Calculated properties

## Sc4RhPd2Ga intermetallic (R-3m, #166), (10-10) surface plane, 6.7 Å slab
HSE06 results
work function Φ: 3.41 eV

## potassium lithium rhodium oxide (K2Li2RhO4) (C2/m, #12), oxygen-site selenium (3-fold site), site fraction 1/16
HSE06 results
theoretical largest energy gap near the Fermi level: 0.890 eV
theoretical HOMO-LUMO gap: 0.485 eV
net spin magnetic moment per cell: 4 μ_B
largest local magnetic moment (spin contribution): 0.717 μ_B